Calculated properties

Calculations on CaBa$_{2}$H$_{6}$ (P-3m1) with r2SCAN yield an electron mass m* in the basal (ab) plane of 0.46 m_0 and an effective electron mass in the c direction of 0.98 m_0.